alpha-aluminum oxide, complex formed by Y substituting for Al and an O vacancy, charge +1, spin 1/2, about C1 symmetry, nucleus: O with 4 Al at 1.85 to 1.99 Å, 1.95 Å from the atom with the most spin | PBEsol on HSE06 geometries | ¹⁷O isotropic hyperfine coupling constant: -35.9 MHz | ¹⁷O dipolar hyperfine coupling T (A∥ = a_iso + 2T): -6.00 MHz | CQ(¹⁷O): 2.58 MHz | spin density integrated over the atom's Voronoi cell: 0.042 electrons
monoclinic ZrO2 (P21/c), F on O's site next to Ga on Zr's site, charge -1, spin 1/2, on the O site with 3 Zr at a mean 2.09 Å, about C1 symmetry, nucleus: O with 2 Zr at 2.03 to 2.06 Å and 1 Ga at 2.07 Å, 2.07 Å from the atom with the most spin | PBEsol on HSE06 geometries (remark: this charge is never the stable one) | ¹⁷O isotropic hyperfine coupling constant: -30.9 MHz | ¹⁷O dipolar hyperfine coupling T (A∥ = a_iso + 2T): -5.45 MHz | CQ(¹⁷O): -1.35 MHz | spin density integrated over the atom's Voronoi cell: 0.043 electrons
baddeleyite-type hafnia, complex formed by Sn substituting for Hf and Sn substituting for Hf, charge -1, spin 1/2, about C1 symmetry, nucleus: O with 2 Hf at 2.01 to 2.10 Å and 1 Sn at 2.06 Å, 2.06 Å from the atom with the most spin | HSE (remark: this charge is never the stable one) | ¹⁷O isotropic hyperfine coupling constant: -59.6 MHz | ¹⁷O dipolar hyperfine coupling T (A∥ = a_iso + 2T): -9.34 MHz | CQ(¹⁷O): -2.10 MHz | quadrupole asymmetry parameter: 0.53 | spin density integrated over the atom's Voronoi cell: 0.059 electrons | l = 0 projected spin population in the atom's PAW sphere: 0.007 electrons